DFT results

LaAlSi$_{2}$ (P$\bar{3}$m1) (r2SCAN structure) was studied in r2SCAN + spin-orbit coupling + Boltzmann transport with a constant mean free path (remark: the same calculation in r2SCAN missed its lab check; so anisotropic that a polycrystal's value can lie far from the mean), where its apparent carrier density from the size of the mean Hall coefficient at 295 K equals 0.558 ×10²² cm⁻³ and its Hall mobility at 295 K per nm of mean free path equals 4.68 cm²/(V s).
LuZn$_{3}$ (Pnma) (r2SCAN structure, axes b < a < c) was studied in r2SCAN + Boltzmann transport with a constant mean free path (remark: this method missed its lab check), where its apparent carrier density from the size of the mean Hall coefficient at 295 K equals 2.14 ×10²² cm⁻³ and its Hall mobility at 295 K per nm of mean free path equals 1.80 cm²/(V s).
Within LAK + Boltzmann transport with a constant mean free path, NaPt$_{3}$B (P6/mmm) (r2SCAN structure) (remark: the same calculation in r2SCAN missed its lab check) is found to have an apparent carrier density from the size of the mean Hall coefficient at 295 K of 17.1 ×10²² cm⁻³ and a Hall mobility at 295 K per nm of mean free path of 0.271 cm²/(V s).
CaIr$_{2}$Ge$_{2}$ (I4/mmm) (r2SCAN structure) was studied in r2SCAN + Boltzmann transport with a constant mean free path (remark: this method missed its lab check; the bands' parts of the mean Hall coefficient nearly cancel, so unequal scattering could change even its sign), where its apparent carrier density from the size of the mean Hall coefficient at 295 K equals 11.6 ×10²² cm⁻³ and its Hall mobility at 295 K per nm of mean free path equals 0.282 cm²/(V s).
La$_{5}$Ru$_{2}$ (C2/c) (r2SCAN structure, axes b < c < a) was studied in r2SCAN + spin-orbit coupling + Boltzmann transport with a constant mean free path (remark: the same calculation in r2SCAN missed its lab check), where its apparent carrier density from the size of the mean Hall coefficient at 295 K equals 61.8 ×10²² cm⁻³ and its Hall mobility at 295 K per nm of mean free path equals 0.0324 cm²/(V s).
Al$_{5}$Mo (R$\bar{3}$c) (r2SCAN structure) was studied in r2SCAN + Boltzmann transport with a constant mean free path (remark: this method missed its lab check), where its apparent carrier density from the size of the mean Hall coefficient at 295 K equals 1.68 ×10²² cm⁻³ and its Hall mobility at 295 K per nm of mean free path equals 1.74 cm²/(V s).
Within r2SCAN + spin-orbit coupling + Boltzmann transport with a constant mean free path, ZrPt (Cmcm) (r2SCAN structure, axes a < c < b) (remark: the same calculation in r2SCAN missed its lab check; the lattice has imaginary phonons at 295 K in one or more functionals) is found to have an apparent carrier density from the size of the mean Hall coefficient at 295 K of 2.89 ×10²² cm⁻³ and a Hall mobility at 295 K per nm of mean free path of 1.10 cm²/(V s).
SrMgIn$_{3}$ (I$\bar{4}$m2) (r2SCAN structure) was studied in HSE06 + Boltzmann transport with a constant mean free path (remark: the same calculation in r2SCAN missed its lab check; so anisotropic that a polycrystal's value can lie far from the mean), where its apparent carrier density from the size of the mean Hall coefficient at 295 K equals 8.14 ×10²² cm⁻³ and its Hall mobility at 295 K per nm of mean free path equals 0.303 cm²/(V s).